First-principles data

r2SCAN (VASP) run on oxygen adlayer formed by 1000 langmuirs of O₂ at 250 K on Pt(111) strained by +2% finished: adsorption energy of the last O atoms = -1.37 eV, mean O adsorption energy = -1.36 eV